formula  case  method  remark  removal energy (at the easiest site found, with any ligands taken from the surface) [eV]
F-covered Cu(110) at a coverage of 8.4 F atoms/nm², starting from the clean surface  removal of one surface atom as CuF(g), 0.72 nm² cell  r2SCAN+rVV10  not checked against measurements; an upper bound  4.04
Si(110)-H surface (one H on each top Si atom) at an adsorbed HCl coverage of 2.4 per nm²  removal of one surface atom as SiHCl2(g), 1.25 nm² cell  r2SCAN+rVV10  not checked against measurements; a rebuilt layer, which a real surface needn't reach; an upper bound  3.19
initially bare Ir(111), after adsorbing 7.9 I per nm²  removal of one surface atom as IrI(g), 0.76 nm² cell  r2SCAN+rVV10  not checked against measurements; an upper bound  6.63
α-quartz SiO₂(0001) with 9.7 OH per nm² before adsorption, all in geminal Si(OH)2 pairs, after taking up 4.2 HCl per nm²  removal of one surface atom as H2O(g), 1.44 nm² cell  HSE06//r2SCAN+rVV10  not checked against measurements; an upper bound  0.86
AlN(101̄0) (initially clean) + 9.7 HCl(ads) per nm²  removal of one surface atom as NH3(g), 0.93 nm² cell  HSE06//r2SCAN+rVV10  not checked against measurements; a rebuilt layer, which a real surface needn't reach; an upper bound  2.13
H-covered Ni(110) at a coverage of 5.9 H atoms/nm², starting from the clean surface  removal of one surface atom as Ni(g), 0.68 nm² cell  rev-vdW-DF2//r2SCAN+rVV10  not checked against measurements; an upper bound; its electronic state is in doubt  5.38
initially bare TiN(100), after replacing 2.8 N per nm² by 3 F each  removal of one surface atom as TiF4(g), 0.71 nm² cell  r2SCAN+rVV10  not checked against measurements; a rebuilt layer, which a real surface needn't reach; an upper bound  3.75
Br-covered Al(110) at a coverage of 13.3 Br atoms/nm², starting from the clean surface  removal of one surface atom as AlBr(g), 0.90 nm² cell  RPBE//r2SCAN+rVV10  not checked against measurements; a rebuilt layer, which a real surface needn't reach; an upper bound  1.80
initially bare amorphous Al2O3, after adsorbing 5.4 HCl per nm²  removal of one surface atom as H2O(g), 1.11 nm² cell  r2SCAN+rVV10  not checked against measurements; a rebuilt layer, which a real surface needn't reach; an upper bound; one patch of a glass that a learned potential made  1.34
pristine monoclinic ZrO₂(1̄11) slab after swapping 10.5 O atoms per nm² for 2 F atoms each  removal of one surface atom as ZrF4(g), 1.33 nm² cell  rev-vdW-DF2//r2SCAN+rVV10  not checked against measurements; a rebuilt layer, which a real surface needn't reach; an upper bound  1.85
Cl-covered Mo(100) at a coverage of 15.2 Cl atoms/nm², starting from the clean surface  removal of one surface atom as MoCl4(g), 0.79 nm² cell  RPBE//r2SCAN+rVV10  not checked against measurements; a rebuilt layer, which a real surface needn't reach; an upper bound; r2SCAN+rVV10's magnetism here may be an artefact  -0.82
Si₀.₅Ge₀.₅(100)-(2×1), with one H on each dimer atom, after replacing 6.5 H per nm² by I  removal of one surface atom as SiI(g), 1.23 nm² cell  RPBE//r2SCAN+rVV10  not checked against measurements; an upper bound; one random arrangement of the alloy  3.48
β-Si₃N₄(0001) with surface densities of 6.0 nm⁻² NH₂ and 6.0 nm⁻² NH, following replacement of 6.0 nm⁻² NH₂ with F  removal of one surface atom as SiF4(g), 1.50 nm² cell  RPBE//r2SCAN+rVV10  not checked against measurements; an upper bound  6.67
HBr/a-InGaZnO₄ (coverage 6.0 nm⁻², clean starting surface)  removal of one surface atom as InBr3(g), 1.16 nm² cell  HSE06//r2SCAN+rVV10  not checked against measurements; a rebuilt layer, which a real surface needn't reach; an upper bound; one patch of a glass that a learned potential made  2.33
initially bare MgO(100), after adsorbing 2.8 HBr per nm²  removal of one surface atom as MgBr2(g), 1.41 nm² cell  RPBE//r2SCAN+rVV10  not checked against measurements; a rebuilt layer, which a real surface needn't reach; an upper bound  1.81
hydroxylated wurtzite ZnO(0001), with 5.6 bridging OH per nm², after adsorbing 1.8 HCl per nm²  removal of one surface atom as ZnCl2(g), 1.08 nm² cell  HSE06//r2SCAN+rVV10  not checked against measurements; a rebuilt layer, which a real surface needn't reach; an upper bound; the polar slab has an unscreened field  4.21
initially clean NiSi(010) (Pnma setting, b the shortest axis) after adsorption of 3.5 Br/nm²  removal of one surface atom as NiBr2(g), 1.13 nm² cell  r2SCAN+rVV10  not checked against measurements; a rebuilt layer, which a real surface needn't reach; an upper bound; the starting surface has a lower form  4.62
initially bare anatase TiO₂(101) surface at an adsorbed HCl coverage of 7.8 nm⁻²  removal of one surface atom as TiCl4(g), 1.16 nm² cell  HSE06//r2SCAN+rVV10  not checked against measurements; an upper bound  0.74
Br-covered Ru(0001) at a coverage of 4.0 Br atoms/nm², starting from the clean surface  removal of one surface atom as RuBr3(g), 0.76 nm² cell  RPBE//r2SCAN+rVV10  not checked against measurements; an upper bound  7.39
O-covered W(110) at a coverage of 7.1 O atoms/nm², starting from the clean surface  removal of one surface atom as W(g), 0.85 nm² cell  rev-vdW-DF2//r2SCAN+rVV10  not checked against measurements; an upper bound  10.02
rearranged form of amorphous HfO2 with F, after adsorbing 1.7 HF per nm²  removal of one surface atom as H2O(g), 1.20 nm² cell  rev-vdW-DF2//r2SCAN+rVV10  not checked against measurements; a rebuilt layer, which a real surface needn't reach; an upper bound; one patch of a glass that a learned potential made  1.23
RuAl(110) + 16.0 F/nm² (adsorbed on the bare surface)  removal of one surface atom as RuF5(g), 1.00 nm² cell  rev-vdW-DF2//r2SCAN+rVV10  not checked against measurements; a rebuilt layer, which a real surface needn't reach; an upper bound; r2SCAN+rVV10's magnetism here may be an artefact  11.58
restructured bare (010)-oriented beta-Ga₂O₃ surface after exchanging 2.9 × 10¹⁴ O atoms/cm² for 2 Br apiece  removal of one surface atom as GaBr3(g), 1.37 nm² cell  rev-vdW-DF2//r2SCAN+rVV10  not checked against measurements; a rebuilt layer, which a real surface needn't reach; an upper bound  3.28
NiAl(110) + 13.0 N/nm² (adsorbed on the bare surface)  removal of one surface atom as Ni(g), 0.92 nm² cell  r2SCAN+rVV10  not checked against measurements; a rebuilt layer, which a real surface needn't reach; an upper bound  4.93
monolayer MoS2, after replacing 2.9 S per nm² by 2 O each  removal of one surface atom as SO2(g), 1.40 nm² cell  rev-vdW-DF2//r2SCAN+rVV10  not checked against measurements; a rebuilt layer, which a real surface needn't reach; an upper bound; this coverage is unstable against its neighbours, or a lower structure was missed  -0.29
H adsorbed on clean diamond C(100)-2×1 with unbuckled dimers, 23.7 atoms/nm²  removal of one surface atom as CH3(g), 1.01 nm² cell  r2SCAN+rVV10  not checked against measurements; a rebuilt layer, which a real surface needn't reach; an upper bound; r2SCAN+rVV10's magnetism here may be an artefact  3.88
O-covered Rh(100) at a coverage of 13.9 O atoms/nm², starting from the clean surface  removal of one surface atom as RhO2(g), 1.15 nm² cell  r2SCAN+rVV10  not checked against measurements; a rebuilt layer, which a real surface needn't reach; an upper bound; r2SCAN+rVV10's magnetism here may be an artefact  5.15
bixbyite-type Y₂O₃(111) prehydroxylated with 3.1 OH/nm² in bridge sites, after uptake of 3.1 HF/nm²  removal of one surface atom as YF3(g), 1.94 nm² cell  r2SCAN+rVV10  not checked against measurements; a rebuilt layer, which a real surface needn't reach; an upper bound  7.48